Computed values

According to DFT-PBEsol, Zr2NbRh (P4/mmm) has a D(E) averaged from about 0.4 eV below to about 0.4 eV above E_F of 0.973 states/eV per atom. At the DFT-r2SCAN level, MgSeTe7Zn7 (No. 25) shows an E_f of -0.66 eV atom⁻¹. According to DFT-HSE06, the AgCd2GaSe4 (010) surface (No. 8) (8.4 Å thick film) has a mean distance to the closest neighbouring atom of 2.479 Å, a z_max − z_min of the slab's atomic positions of 7.470 Å and a shortest interatomic contact of 2.318 Å. According to PET-OMAD-S (machine-learned potential), Ti5Mo3 (P4/mmm) has a C44 of 1.80 GPa and a VRH Poisson's ratio of 0.460. At the DFT-HSE06 level, Ni substituting for V in AlB2-type VB2 (P6/mmm) (1 in 8) (remark: doubtful: it includes the strain energy of another functional's geometry) shows a substitution energy E_sub of 3.24 eV. According to DFT-r2SCAN, a neutral Pt-on-Co antisite (site 3 of 5) in Co5Pt7 (Cm) (36-atom cell, Pt-rich) has a ΔE_f of -0.27 eV. According to DFT-r2SCAN, BeCd2SeTe2 (No. 119) has a calculated E_gap of 1.42 eV. According to DFT-PBEsol, chromium-site antimony (Sb(Cr)) in AlCr4W (No. 216) (1/16 substitution) has a substitution energy E_sub of 1.86 eV. According to PET-OMat-S (machine-learned potential), Bi4SY5 (No. 87) has a B_0 of 57 GPa. According to DFT-r2SCAN, the (010) surface of Ti2AgAl3 (Cmmm) (18.6 Å film) has a vacuum work function of 4.22 eV. At the DFT-PBEsol level, Sr2HfSnO6 (I4/m) shows an effective mass of electrons of 0.38 m₀. According to MACE-MPA-0 (machine-learned potential), RbHgTlCl6 (P312) has an E_f of -1.09 eV atom⁻¹. At the DFT (LDA) level, Al2CuRh (No. 67) shows a D(E) averaged from about 0.4 eV below to about 0.4 eV above E_F of 0.116 states/eV per atom. At the DFT-PBEsol level, Gd2ZrO5 (Cmcm) shows an effective mass of electrons of 1.27 m₀. At the DFT-PBEsol level, a neutral missing silicon atom (V(Si)) (site 2 of 2) in GePd4Pt2Si2 (No. 1) (supercell size: 27 atoms, reference: pure elements) shows a ΔE_f of 3.01 eV. According to HSE12, the (0001) surface of CdO (P63/mmc) (7.1 Å film) has a calculated E_gap of 2.13 eV. Experiment gives bulk CdO (Fm-3m) an optical gap of 2.5 eV (direct). According to LAK, a neutral chromium antisite on the silicon site (Cr(Si)) in Cr3Nb2Si (No. 166) (supercell size: 24 atoms, reference: pure elements) (remark: doubtful: it includes the strain energy of another functional's geometry) has a ΔE_f of 2.79 eV. According to DFT-HSE06, niobium-site vanadium in fergusonite lutetium orthoniobate (1/4 substitution) has a calculated largest energy gap near the Fermi level of 4.366 eV and a calculated E_LUMO − E_HOMO of 4.366 eV. At the r2SCAN+rVV10 level, tellurium-site bromine (Br(Te)) in zincblende beryllium telluride (1/27 substitution) shows a calculated largest energy gap near the Fermi level of 2.180 eV and a calculated E_LUMO − E_HOMO of 0.000 eV. As measured, undoped BeTe (F-43m) has a band gap of 2.8 eV. According to rVV10, the Ge3PtSr (100) surface (No. 107) (9.0 Å thick film) (remark: doubtful: it includes the strain energy of another functional's geometry) has a surface energy per unit area of 0.76 J m-2. According to SOGGA, the (001) surface of Sc5TiIn6 (Immm) (13.3 Å film) has a D(E) averaged from about 0.2 eV below to about 0.2 eV above E_F of 0.829 states/eV per atom, a spin polarisation in the vicinity of the Fermi level of 17.47 % and a maximum local spin moment of 0.953 μB. At the DD-RSH-CAM level, a neutral arsenic antisite on the aluminum site (As(Al)) (site 7 of 7) in Al7As4InP4 (No. 6) (32-atom supercell) shows a calculated largest energy gap near the Fermi level of 0.760 eV and a calculated E_LUMO − E_HOMO of 0.760 eV. At the DFT-HSE06 level, zinc-site magnesium (Mg(Zn)) (site 2 of 2) in CdHg3S6Zn2 (No. 156) (1/6 substitution) shows a calculated largest energy gap near the Fermi level of 1.240 eV and a calculated E_LUMO − E_HOMO of 1.240 eV. At the DFT-r2SCAN level, NNbO3Zr (No. 4) shows an E_f of -2.81 eV atom⁻¹. At the r2SCAN+SOC level, the GaNTi3 (100) surface (No. 127) (14.1 Å thick film) shows a D(E) averaged from about 0.2 eV below to about 0.2 eV above E_F of 0.854 states/eV per atom. According to DFT-PBEsol, chalcopyrite CuAlSe2 (I-42d) has an E_f of -0.61 eV atom⁻¹. According to DFT-r2SCAN, a neutral molybdenum antisite on the nitrogen site (Mo(N)) in C2Mo3N2Zr (No. 12) (supercell size: 32 atoms, reference: pure elements) (remark: doubtful) has a ΔE_f of 7.96 eV. At the HISS+SOC level, the (11-20) surface of LaIrNi2 (R3m) (8.4 Å film) shows a vacuum work function of 3.42 eV. At the DFT-HSE06 level, the (110) surface of InGaAs2 (I-42d) (10.4 Å film) shows a mean distance to the closest neighbouring atom of 2.495 Å, a z_max − z_min of the slab's atomic positions of 9.015 Å and a shortest interatomic contact of 2.422 Å. At the DFT-HSE06 level, copper-site gold (Au(Cu)) in CaCu2Ga3 (No. 191) (1/12 substitution) shows a substitution energy E_sub of -0.31 eV. At the DFT-r2SCAN level, the CaRbSb (100) surface (No. 129) (16.0 Å thick film) shows a surface energy per unit area of 0.46 J m-2. At the DFT-r2SCAN level, ScMnPt2 (P4/mmm) shows a D(E) averaged from about 0.4 eV below to about 0.4 eV above E_F of 0.341 states/eV per atom, a spin polarisation in the vicinity of the Fermi level of -58.80 % and a maximum local spin moment of 4.022 μB.